First-principles data

Ce3Pa2PuN6 (cerium protactinium plutonium nitride) in C2/m
functional: DFT-r2SCAN
electronic density of states at the Fermi level N(EF): 0.60 per eV per atom

ScZrAl4 intermetallic in F-43m
functional: DFT-r2SCAN
electronic density of states at the Fermi level N(EF): 0.33 per eV per atom

Pd13P2 in P-1
functional: DFT-r2SCAN
electronic density of states at the Fermi level N(EF): 0.43 per eV per atom

Zr2AsTe in P63/mmc
functional: DFT-r2SCAN
electronic density of states at the Fermi level N(EF): 0.42 per eV per atom

BaPt2ZnSn intermetallic in I-4m2
functional: DFT-r2SCAN
electronic density of states at the Fermi level N(EF): 0.51 per eV per atom

Ca2LaNi2Pt7 intermetallic in R-3m
functional: DFT-r2SCAN
electronic density of states at the Fermi level N(EF): 0.50 per eV per atom

CaMg14Ti intermetallic in Pm
functional: DFT-r2SCAN
electronic density of states at the Fermi level N(EF): 0.39 per eV per atom

BiSc2TeO8 in Cmmm
functional: DFT-r2SCAN
electronic density of states at the Fermi level N(EF): 0.098 per eV per atom

La3In2Ga2 intermetallic in C2/m
functional: DFT-r2SCAN
electronic density of states at the Fermi level N(EF): 0.64 per eV per atom

Ti6PtSe2 in P-62m
functional: DFT-r2SCAN
electronic density of states at the Fermi level N(EF): 0.47 per eV per atom

ScFe5Ga7 in Imm2
functional: DFT-r2SCAN
electronic density of states at the Fermi level N(EF): 0.41 per eV per atom

Sr3Ce2PaN6 (strontium cerium protactinium nitride) in C2/m
functional: DFT-r2SCAN
electronic density of states at the Fermi level N(EF): 0.63 per eV per atom

Ta2MoB6 (tantalum molybdenum boride) in P6/mmm
functional: DFT-r2SCAN
electronic density of states at the Fermi level N(EF): 0.32 per eV per atom

SrCu5P2 (strontium copper phosphide) in Immm
functional: DFT-r2SCAN
electronic density of states at the Fermi level N(EF): 0.29 per eV per atom

Ag3Au6In in P21/m
functional: DFT-r2SCAN
electronic density of states at the Fermi level N(EF): 0.27 per eV per atom

Ba2Mg6PdZn intermetallic in Fm-3m
functional: DFT-r2SCAN
electronic density of states at the Fermi level N(EF): 0.33 per eV per atom

Ba2CaPd3Sb4 in P-4m2
functional: r2SCAN+rVV10
electronic density of states at the Fermi level N(EF): 0.42 per eV per atom

CaTi8S16 (calcium titanium sulfide) in P-3m1
functional: r2SCAN+rVV10
electronic density of states at the Fermi level N(EF): 0.43 per eV per atom

Ta4CoSi (tantalum cobalt silicide) in P4/mcc
functional: DFT-r2SCAN
electronic density of states at the Fermi level N(EF): 0.71 per eV per atom

TiCo3B2 (titanium cobalt boride) in P6/mmm
functional: DFT-r2SCAN
electronic density of states at the Fermi level N(EF): 0.44 per eV per atom

La6PtAu5 intermetallic in Immm
functional: DFT-r2SCAN
electronic density of states at the Fermi level N(EF): 0.79 per eV per atom

Ge14Si15P3 in P1
functional: DFT-r2SCAN
electronic density of states at the Fermi level N(EF): 0.18 per eV per atom

Sr2Pd3PtSi4 in P-4m2
functional: DFT-r2SCAN
electronic density of states at the Fermi level N(EF): 0.43 per eV per atom

RhPtZn6 intermetallic in Fmmm
functional: DFT-r2SCAN
electronic density of states at the Fermi level N(EF): 0.32 per eV per atom

La8AuGe5 (lanthanum gold germanide) in I-4
functional: DFT-r2SCAN
electronic density of states at the Fermi level N(EF): 0.67 per eV per atom

Ca2Sc3Pt4 intermetallic in P21/c
functional: DFT-r2SCAN
electronic density of states at the Fermi level N(EF): 0.54 per eV per atom

Ba2W2N5 (barium tungsten nitride) in C2/m
functional: DFT-r2SCAN
electronic density of states at the Fermi level N(EF): 0.12 per eV per atom

Ba5Pt2In intermetallic in Immm
functional: DFT-r2SCAN
electronic density of states at the Fermi level N(EF): 0.87 per eV per atom

SrCu8As4 (strontium copper arsenide) in I4/m
functional: DFT-r2SCAN
electronic density of states at the Fermi level N(EF): 0.28 per eV per atom

La8CoRhIr2 intermetallic in P2/m
functional: DFT-r2SCAN
electronic density of states at the Fermi level N(EF): 0.72 per eV per atom

Rh4CuGe2 (rhodium copper germanide) in R-3m
functional: DFT-r2SCAN
electronic density of states at the Fermi level N(EF): 0.45 per eV per atom

Sc5Ni2Sb (scandium nickel antimonide) in I4/mcm
functional: DFT-r2SCAN
electronic density of states at the Fermi level N(EF): 0.82 per eV per atom